| Formula | Case | Method | Remark | Ga 2p binding energy shift scatter (1σ, 10 sites where the selected atom is Ga) [eV] |
|---|---|---|---|---|
| amorphous InGaZnO4 of low density (5.24 g/cm³) | metal with a share of the trapped electrons at interstitial H (charge -1; with two electrons trapped on metals) | HSE06 ΔSCF on r2SCAN geometries | not checked against measurements; a learned potential made the glass; most sites include a lasting rearrangement of the glass; most sites are probably less stable than at charge +1 | 0.19 |